Formula	System	Theory	Result
first transition state in the aqueous oxidation of the Si-Ge bond of Si(OH)3-Ge(GeH3)3 (a cluster model of SiGe) by peracetic acid	3 further explicit waters, etchant at 1 mol/L, multistep oxidation; at this point: Si-O forms and H transfer	B3LYP-D4/C-PCM	Si-Ge distance (bond to the leaving group) 2.408 Å; magnitude of the imaginary frequency 256 cm-1; Si-O distance (forming bond) 2.095 Å; angle between the forming bond and the bond to the leaving group 82 degrees
first intermediate along the pathway for F⁻-induced breaking of the Si-Ge bond of SiF3-Ge(SiH3)3 in water, with SiF3-Ge(SiH3)3 as a SiGe cluster model	3 further explicit waters, etchant at 1 mol/L, associative path; at this point: adduct	B3LYP-D4/C-PCM	Si-Ge distance (bond to the leaving group) 2.393 Å
intermediate 2 of the Si(GeH3)(SiH3)(OH)-GeH3 + OH⁻ reaction in water (Si–Ge scission, cluster model of SiGe)	3 further explicit waters, etchant at 1 mol/L, associative path; at this point: with the bond broken and a new group on the center	B3LYP-D4/C-PCM	Si-Ge distance (bond to the leaving group) 4.118 Å
fourth TS on the aqueous pathway for F⁻-induced Si–Ge bond cleavage in the SiH2(GeH3)–GeH3 cluster representing SiGe	1 further explicit water, etchant at 1 mol/L, associative path; at this point: H transfer	B3LYP-D4/C-PCM	Si-Ge distance (bond to the leaving group) 4.302 Å; magnitude of the imaginary frequency 1329 cm-1